(010)-oriented Mo3Te2Se4 surface (space group Cm, No. 8) / r²SCAN+rVV10 / surface energy per unit area 1.32 J/m2
(112)-oriented In5SbTe4 surface (space group I4/mmm, No. 139) / r²SCAN+rVV10 / surface energy per unit area 0.43 J/m2
NaAuSn2Cl6 (space group Pa-3), (100) surface / r2SCAN / surface energy per unit area 0.12 J/m2
(211)-oriented ordered Cd0.5Zn0.5GeP2 surface (space group I-4, No. 82) / r2SCAN / surface energy per unit area 0.88 J/m2
(0001)-oriented InBiS2 surface (space group P6_3/mmc, No. 194) / r²SCAN+rVV10 / surface energy per unit area 0.26 J/m2
RbBa2HfO4F (space group I4/mcm), (301) surface / r2SCAN / surface energy per unit area 0.68 J/m2
(100)-oriented RuBiTe surface (space group P2_1/c, No. 14) / r²SCAN+rVV10 / surface energy per unit area 1.07 J/m2
(111)-oriented Al2Zr6N surface (space group Fm-3m, No. 225) / r2SCAN / surface energy per unit area 1.71 J/m2
AlP (space group P42/mnm), (201) surface / r2SCAN / surface energy per unit area 0.91 J/m2
(100)-oriented NiScAs surface (space group F-43m, No. 216), spin-unpolarized / r2SCAN (remark: may be polar) / surface energy per unit area 1.65 J/m2
(11-20)-oriented Nb8Zr surface (space group P-31m, No. 162) / r2SCAN / surface energy per unit area 2.27 J/m2
(201)-oriented divanadium pentasulfide surface (space group Fdd2, No. 43) / r2SCAN (remark: perhaps lowered by a distortion) / surface energy per unit area 0.12 J/m2
(11-20)-oriented GaBeAsTe surface (space group R3m, No. 160) / r²SCAN+rVV10 / surface energy per unit area 0.75 J/m2
(10-14)-oriented thallium(I) triiodide surface (space group P-3c1, No. 165) / r²SCAN+rVV10 / surface energy per unit area 0.24 J/m2
(111)-oriented ordered Hg0.5Cd0.5Te surface (space group P2_13, No. 198) / r2SCAN / surface energy per unit area 0.18 J/m2
(011)-oriented SnHfTe3 surface (space group Fddd, No. 70) / r2SCAN / surface energy per unit area 0.21 J/m2
(010)-oriented Nb4Al2MgO10 surface (space group Pnnm, No. 58) / r2SCAN (remark: may be polar) / surface energy per unit area 1.17 J/m2
(010)-oriented GeAsP surface (space group Pbam, No. 55) / r2SCAN / surface energy per unit area 0.06 J/m2
(0001)-oriented thorium molybdate surface (space group P-3m1, No. 164) / r2SCAN / surface energy per unit area 0.12 J/m2
(331)-oriented Al7Sb9 surface (space group F-43m, No. 216) / r²SCAN+rVV10 / surface energy per unit area 0.61 J/m2
Na4LiAgAl2F12 (space group R3), (0001) surface / r2SCAN (remark: may be polar) / surface energy per unit area 0.81 J/m2
Zr3Ta2Ge3 (space group P63/mcm), (0001) surface / r2SCAN / surface energy per unit area 2.09 J/m2
Ti4SnC3 (space group P63/mmc), (10-12) surface / PBEsol / surface energy per unit area 2.27 J/m2
(110)-oriented silicon phosphide surface (space group P4_2/m, No. 84) / r2SCAN / surface energy per unit area 0.65 J/m2
(102)-oriented ordered AgGa0.5Al0.5Se2 surface (space group I-4, No. 82) / r²SCAN+rVV10 / surface energy per unit area 0.56 J/m2
(100)-oriented Fe2U2C3 surface (space group C2/m, No. 12) / r2SCAN / surface energy per unit area 2.05 J/m2
(011)-oriented NbTlI3BrCl2 surface (space group P1, No. 1) / r²SCAN+rVV10 (remark: may be polar) / surface energy per unit area 0.17 J/m2
(001)-oriented ZnIr5NiLi3 surface (space group Cm, No. 8), spin-unpolarized / r2SCAN / surface energy per unit area 1.83 J/m2
(110)-oriented W2La2O9 surface (space group I2_13, No. 199) / r2SCAN / surface energy per unit area 0.66 J/m2
(001)-oriented Cr9C7N2 surface (space group Immm, No. 71) / r2SCAN / surface energy per unit area 1.32 J/m2
Ag2AuTaS4 (space group Pmn21), (101) surface / r²SCAN+rVV10 (remark: perhaps lowered by a distortion) / surface energy per unit area 0.37 J/m2
(210)-oriented OsTa3 surface (space group Pm-3n, No. 223) / r2SCAN / surface energy per unit area 3.16 J/m2